Simulation summary

Calculations on S on N's site in Ta3N5 (Cmcm) (on the 8f site with 3 Ta neighbours at a mean 2.01 Å) with DD-RSH-CAM yield a nearest-neighbor S-Ta distance (charge state +1) of 2.37 angstrom and a Δr(S) from the lattice site, q = +1 of 0.81 angstrom.